{"compound": "wurtzite aluminum nitride", "system": "scandium on the aluminum site complexed with sulfur on the nitrogen site, charge 0, spin 1/2, about Cs symmetry, nucleus: Al with 4 N at 1.85 to 1.95 Å, 2.81 Å from the atom with the most spin", "method": "HSE06", "remark": "rough, as it's sensitive to the k-mesh; the isotropic part lacks core polarization", "²⁷Al isotropic hyperfine coupling constant [MHz]": 6.67, "b(²⁷Al) = (A∥ − A_iso)/2 [MHz]": 0.60}
{"compound": "wurtzite GaN", "space_group": "P63mc", "system": "In on Ga's site next to Mn on Ga's site, charge +1, spin 3/2, about C1 symmetry, nucleus: Ga with 4 N at 1.93 to 2.00 Å, 3.15 Å from the atom with the most spin", "method": "HSE06", "remark": "the isotropic part lacks core polarization", "principal value of A(⁶⁹Ga) closest to zero [MHz]": 19.0, "gallium-69 hyperfine parameter along the principal axis of second-strongest coupling [MHz]": 19.1, "⁶⁹Ga principal hyperfine coupling constant (largest in magnitude) [MHz]": 22.0}
{"compound": "interstitial O near the interface of monoclinic HfO2(001) on amorphous SiO2", "system": "2.2 Å into the monoclinic HfO2 from interface 1, bonded to 2 Hf + 1 O at charge +2, bonded to 2 Hf + 1 Si at charge -2", "method": "HISS", "remark": "one site in one model; the defect moves or rebonds away from this site; not converged with the cell's size; its depth differs with its charge; the same calculation in HSE06 missed its lab check", "spacing of the (q/q−1) and (q+1/q) charge transition levels, U_eff = ε(q/q−1) − ε(q+1/q), at q = +1 [eV]": 0.94, "spacing of the (q/q−1) and (q+1/q) charge transition levels, U_eff = ε(q/q−1) − ε(q+1/q), at q = 0 [eV]": 0.54, "spacing of the (q/q−1) and (q+1/q) charge transition levels, U_eff = ε(q/q−1) − ε(q+1/q), at q = -1 [eV]": -0.99}
{"compound": "Pt_2 on a bare (110)-oriented rutile TiO2 substrate", "system": "adsorbed without reacting with the surface", "method": "PBEsol", "remark": "the same calculation in r2SCAN+rVV10 missed its lab check; the heaped form may be barely stable, or a saddle; depends on the slab's thickness", "energy of the heaped or upright form relative to the flat-lying form [eV]": 1.03}
{"compound": "amorphous indium gallium zinc oxide with an atomic ratio of In:Ga:Zn = 1:3:6", "system": "O atom (bonded to 1 Ga and 2 Zn; 2.74 Å from the defect) at interstitial H (charge +1; as a hydroxyl; nearest metals Zn at 2.3 Å, Ga at 2.5 Å, Ga at 2.6 Å, Zn at 2.7 Å and Ga at 3.1 Å)", "method": "HSE06 on r2SCAN geometries", "remark": "such values missed their lab check; a learned potential made the glass", "NQCC C_Q for ¹⁷O [MHz]": 5.23}
{"compound": "H at an interstitial site in amorphous In-Zn oxide (In:Zn = 5:1 at. ratio)", "system": "N = 174 atoms, sample 7, EF − E_CBM = 0, with respect to ½H2", "method": "HSE06", "remark": "a learned potential made the glass; not checked against measurements", "energy of formation at the most favourable site as a hydroxyl group with two neighbouring trapped electrons (charge -1) [eV]": 0.58}
{"compound": "elementary step HCOOH* → HCOO* + H* on Ru(10-15) precovered with 1.8 cyclopentadienyl groups per nm²", "system": "supercell area of 1.69 nm²", "method": "RPBE//rev-vdW-DF2", "remark": "any barrier to entering the layer is left out", "Ea,app (from the gas-phase reactant) [eV]": -0.09}
{"compound": "C", "space_group": "Fd-3m", "system": "Cl on C's site, net spin 3 μB at charge 0 and 2 μB at charge -1", "method": "HISS", "remark": "the spin is unsure; such values missed their lab check", "Franck–Condon relaxation energy in charge state 0 after a vertical transition from charge state -1 [eV]": 0.47, "Huang-Rhys parameter for charge state 0, from the relaxed geometry of charge state -1": 8.3, "effective phonon energy ħΩ in charge state 0, along the 0/-1 configuration coordinate [meV]": 58, "Franck–Condon relaxation energy in charge state -1 after a vertical transition from charge state 0 [eV]": 0.51, "Huang-Rhys parameter for charge state -1, from the relaxed geometry of charge state 0": 7.9, "effective phonon energy ħΩ in charge state -1, along the 0/-1 configuration coordinate [meV]": 64}
{"compound": "gaseous Zr(NEt2)", "system": "name: (diethylamido)zirconium", "method": "G0W0@ωB97X-D3(BJ)//ωB97X-D3(BJ)", "remark": "not checked against measurements; a ground state's spin is unsure", "binding energy of occupied level 7, counted from the highest, with levels of like energy grouped [eV]": 12.9, "binding energy of occupied level 8, counted from the highest, with levels of like energy grouped [eV]": 13.3, "binding energy of occupied level 9, counted from the highest, with levels of like energy grouped [eV]": 13.7, "binding energy of occupied level 10, counted from the highest, with levels of like energy grouped [eV]": 14.6, "binding energy of occupied level 11, counted from the highest, with levels of like energy grouped [eV]": 16.4, "binding energy of occupied level 12, counted from the highest, with levels of like energy grouped [eV]": 18.9}
{"compound": "displacement of 2 H2O from aqueous [Ce(H2O)8]³⁺ by one C7H4O3²⁻ ion to form [Ce(C7H4O3)(H2O)6]⁺", "system": "ligand, in any protonation state: salicylate", "method": "ωB97M-V/C-PCM//B3LYP-D4 with no outer waters", "remark": "the same calculation in ωB97M-V/SMD missed its lab check", "log10 of the association constant at 25 °C": 32.9}
{"compound": "tantalum nitride (TaN)", "space_group": "P-62m", "system": "vanadium diffusion via vacancies, substitutional on the Ta site, paired with a Ta vacancy, chemical potentials limited by the elemental phases or spontaneous vacancy formation, competing compounds neglected", "method": "PBEsol on r2SCAN geometries", "remark": "the same calculation in r2SCAN missed its lab check; may not be converged with the cell's size; diffusion in real samples may be far faster", "Q with thermal equilibrium vacancies (Ta-rich limit) [eV]": 6.99, "Q with thermal equilibrium vacancies (N-rich limit) [eV]": 4.30}
{"compound": "reaction of the TiO2 model cluster Ti(OH)3-OTi(OH)3 with HF2⁻ and NH4⁺ in water that breaks the Ti–O bond", "system": "1 M pre-complexed etchant, +3 explicit H2O, new metal-ligand bond forms first", "method": "ωB97M-V/SMD//B3LYP-D4", "remark": "this method missed its lab check; the change with temperature is unreliable; B3LYP-D4 and ωB97M-V disagree, so the saddle may be misplaced; the metal has fewer neighbors than in many solids, so may react far more easily than its film; the metal may hold too few waters; ωB97M-V's barriers on metals are below measured ones; forms with a further bridge, which can be much lower, were left out", "Gibbs free energy barrier at 80 °C (largest rise from the reactants or any preceding minimum) [kJ mol⁻¹]": 60.3, "log10 of the per-bond transition state theory rate in s⁻¹ at 80 °C with 1 M preformed etchant complex": 3.9}
{"compound": "beta-silicon nitride", "system": "arsenic on the nitrogen site, N site (Wyckoff 6h), charge state -2, off-centre As, phonon scattering by free carriers excluded, 1×10²⁰ defects cm⁻³, averaged over directions", "method": "HSE06 (partly with r2SCAN force constants) + T-matrix and Boltzmann transport", "remark": "the same calculation in r2SCAN missed its lab check on dopants that give free carriers; the defect's scattering is probably a little low; may not be converged in the phonon mesh; this method makes the pure crystal's conductivity far too high; a defect's relative effect may be much too large", "κL reduction at 300 K [%]": 70}
{"compound": "surface reaction AlCl2* → AlCl* + Cl* on aluminum-terminated D023-ZrAl3(110)", "method": "optB88-vdW//rev-vdW-DF2", "remark": "the same calculation in rev-vdW-DF2 missed its lab check", "activation barrier relative to the adsorbed reactant [eV]": 0.26}
{"compound": "freestanding (011)-oriented ZrO2 thin film 6 cation layers thick, cut from the ferroelectric orthorhombic Pca2_1 phase", "system": "bulk P ∥ c, clean slab", "method": "one-shot HSE06 on r2SCAN+rVV10 orbitals and geometries", "remark": "not checked against measurements; includes the effect of the field from its faces' net charge; it may have no barrier to the lower form; only metastable", "slab energy in excess of the bulk crystal divided by the total area of both surfaces [J m-2]": 1.647, "E_rel (reference: bulk monoclinic P21/c) [meV per cation]": 710.5}
{"compound": "CuAu-I ordered InGaAs2", "space_group": "P-4m2", "system": "gold on the gallium site, spin state with total moment 0 μB for defect charge 0 and 1 μB for defect charge -1", "method": "r2SCAN + one-dimensional multiphonon theory with HSE06 coupling", "remark": "the spin is unsure; other routes probably dominate; depends on where the coupling is taken; such values missed their lab check badly, and real capture can be far faster", "direct multiphonon electron capture cross-section at 300 K, charge state 0 [cm²]": 9.9e-19}